{"formula": "tantalum phosphide", "sg": "Cmcm, No. 63", "xc": "LDA", "density of states within about 0.2 eV of the Fermi energy [states/eV per atom]": 0.464, "average electron speed at the Fermi level [10⁵ m/s]": 4.651}
{"formula": "Ag3CoSr4", "sg": "R-3m, No. 166", "xc": "PBEsol+DMFT", "remark": "not the ground state", "max. long-lived d moment (PM state) [μ_B]": 1.474, "maximum instantaneous local moment of a d shell [μ_B]": 1.714, "m*/m_band": 2.803}
{"formula": "GaCr2VB4", "sg": "Pmmm, No. 47", "xc": "PBEsol+DMFT", "theoretical band gap [eV]": 0.00}
{"formula": "ZrHf3SSe7", "sg": "Cm", "xc": "rev-vdW-DF2", "volume [Å³/atom]": 24.6}